Calculated properties

C7H6BrN3O4S2 [P1] was studied in SevenNet-l3i5+D3(BJ) (machine-learned potential), where its formation energy equals -0.35 eV per atom.

Within HISS+SOC, Ga2PSb [P3m1] (P3m1 order with 38% unlike pairs) (remark: doubtful: so small a gap may close between the k-points) is found to have a computed energy band gap of 0.02 eV.

MnPtSn [F-43m] (on the lattice of UPtSn) was studied in MACE-MPA-0 (machine-learned potential), where its Voigt–Reuss–Hill shear modulus equals 26.66 GPa, its Young's modulus E in the Hill approximation equals 63.64 GPa, its C11 equals 62.02 GPa, its C12 equals 20.91 GPa, its C44 equals 31.73 GPa and its ν_VRH equals 0.194.

Cu4Ag3Sn3 [P3m1] was studied in LDA (remark: doubtful), where its density of states within about 0.2 eV of the Fermi energy equals 0.368 states/eV per atom.